Computed values

Compound  Case  Theory  Remark  Result
oxygen vacancy near the a-Al2O3/a-InGaZnO4 interface  1.2 Å from interface 1 in a-Al2O3, coordinated by 2 Al and 1 Ga  HSE  one site in one model; a metastable level; includes a wider rearrangement of the stack; not converged with the cell's size; this method missed its lab check  ε(+1/0) − E_VBM, a-InGaZnO4 2.37 eV; conduction band minimum of amorphous InGaZnO4 minus the (+1/0) charge transition level 0.26 eV; ε(+1/0) − E_VBM, a-Al2O3 2.02 eV; conduction band minimum of amorphous Al2O3 minus the (+1/0) charge transition level 3.42 eV
extra H atom at an interstitial site near the amorphous SiO2/amorphous InGaZnO4 interface  z = 0.6 Å into a-SiO2 (z = 0 at interface 2), nearest bonded atoms 1 O at q = +1 and 1 Si at q = -1  HSE  one site in one model; one charge is only metastable; its depth differs with its charge; this method missed its lab check  ε(+1/-1) − E_VBM, a-InGaZnO4 3.30 eV; conduction band minimum of amorphous InGaZnO4 minus the (+1/-1) charge transition level -0.67 eV; ε(+1/-1) − E_VBM, a-SiO2 4.42 eV; conduction band minimum of amorphous SiO2 minus the (+1/-1) charge transition level 3.06 eV